Task: estimate the DFT (PBEsol) result for Ga2Al2P3As in P3m1, no. 156.
Answer: formation energy -0.45 eV atom⁻¹

Q: What does PET-OMat-S (machine-learned potential) give for Hf2Mn3Ga in R-3m, no. 166 (+1% biaxial strain parallel to (0001), zero out-of-plane strain) (remark: without LO-TO splitting)?
A: The highest optical phonon frequency at Γ is 326 cm⁻¹.

Q: What does DFT (r2SCAN) give for HgZn3S3Te in P3m1 (remark: without LO-TO splitting)?
A: The highest optical phonon frequency at Γ is 329 cm⁻¹.

Q: What does DFT (PBEsol) give for Sr2RhZn in Amm2, no. 38?
A: The formation energy is -0.26 eV atom⁻¹.